First-principles data

In the lab, AlCo2Fe (Fm-3m) shows a = 5.73 Å (298 K). AlCo2Fe [Fm-3m, No. 225] was studied in PBEsol, where its unit-cell parameter a equals 5.625 angstrom.

Within HSE06, O6PbRa2Te [Fm-3m, No. 225] is found to have a unit-cell parameter a of 8.741 angstrom, a ρ_calc of 8.781 g/cm³, an avg. NN distance rNN of 2.217 angstrom and a minimum nearest-neighbour distance of 1.933 angstrom.

Within r²SCAN, substitutional Cu on the Rh site in GaRhZn2 [P4/mmm, No. 123] (1 of 8 replaced) is found to have a unit-cell parameter a of 3.765 angstrom, a cell length c of 3.878 angstrom, a mean distance between the dopant and its 12 nearest neighbours of 2.708 angstrom and a volume change per atom of 0.116 %.

Substitutional P on the S site (site 8 of 8) in Cd2HgS8Zn5 [Cm, No. 8] (P doping level: 6.25%) was studied in r²SCAN, where its unit-cell parameter a equals 14.69 angstrom, its b equals 3.882 angstrom, its cell length c equals 13.82 angstrom, its mean distance between the dopant and its 4 nearest neighbours equals 2.415 angstrom and its volume change per atom equals 0.040 %.

Within r²SCAN, AuRh2Zr2 [P4/mbm, No. 127] is found to have a unit-cell parameter a of 7.429 angstrom, a cell length c of 3.247 angstrom, a ρ_calc of 10.85 g/cm³, an avg. NN distance rNN of 2.687 angstrom and a minimum nearest-neighbour distance of 2.636 angstrom.

Within HSE06, S substituting for O (site 1 of 2) in Ba3MoO6 [R-3] (1 in 24) is found to have a unit-cell parameter a of 10.33 angstrom, a cell length c of 12.14 angstrom, a mean dopant–nearest-neighbour distance of 2.604 angstrom and a volume change per atom of 2.407 %.

Within r²SCAN, substitutional Sn on the Sb site in Sb2Sc3Te [C2/m, No. 12] (1 of 10 replaced) is found to have a unit-cell parameter a of 7.204 angstrom, a b of 12.50 angstrom, a cell length c of 4.161 angstrom, a mean distance between the dopant and its 6 nearest neighbours of 2.900 angstrom and a volume change per atom of 0.088 %.

Within r²SCAN, Hf3InZr3 [P63/m, No. 176] is found to have a unit-cell parameter a of 8.430 angstrom and a cell length c of 5.139 angstrom.

Within r²SCAN, substitutional Cd on the In site (site 1 of 2) in CsI6In2La [R3, No. 146] (Cd doping level: 12.5%) is found to have a unit-cell parameter a of 8.712 angstrom, a cell length c of 23.18 angstrom, a mean distance between the dopant and its 6 nearest neighbours of 3.329 angstrom and a volume change per atom of -1.623 %.

Substitutional In on the Ge site (site 4 of 4) in Ge7Sn5 [P-4m2, No. 115] (1 of 14 replaced) was studied in r²SCAN, where its unit-cell parameter a equals 4.277 angstrom, its cell length c equals 18.54 angstrom, its mean distance between the dopant and its 4 nearest neighbours equals 2.761 angstrom and its volume change per atom equals 1.614 %.

Within r²SCAN, Mg2PdAu4Zn [P4/mmm] is found to have a unit-cell parameter a of 4.215 angstrom and a cell length c of 7.428 angstrom.

CaO8Ti2W [C2/m, No. 12] was studied in HSE06, where its unit-cell parameter a equals 7.245 angstrom, its b equals 6.300 angstrom, its cell length c equals 6.524 angstrom, its ρ_calc equals 5.031 g/cm³, its avg. NN distance rNN equals 1.886 angstrom and its conventional unit-cell parameter β equals 97.07 deg.

Substitutional As on the S site (site 1 of 8) in MoS8TaW2 [Cm, No. 8] (1 of 32 replaced) was studied in r²SCAN+D3(BJ), where its unit-cell parameter a equals 25.04 angstrom, its b equals 3.220 angstrom, its cell length c equals 5.578 angstrom, its mean distance between the dopant and its 3 nearest neighbours equals 2.538 angstrom and its volume change per atom equals 0.046 %.

Within r²SCAN, Cd substituting for Ag (site 2 of 2) in MgAg6Bi [P-6m2] (1 in 18) is found to have a unit-cell parameter a of 6.057 angstrom, a cell length c of 4.797 angstrom, a mean distance between the dopant and its 12 nearest neighbours of 3.025 angstrom and a volume change per atom of 0.938 %.

Within r²SCAN, substitutional Pd on the Cu site in BaCuSi [P-6m2, No. 187] (1 of 12 replaced) is found to have a unit-cell parameter a of 4.161 angstrom, a cell length c of 5.037 angstrom, a mean distance between the dopant and its 3 nearest neighbours of 2.446 angstrom and a volume change per atom of 0.266 %.

Ti2MoPd [P4/mmm] was studied in r²SCAN, where its unit-cell parameter a equals 3.165 angstrom and its cell length c equals 6.239 angstrom.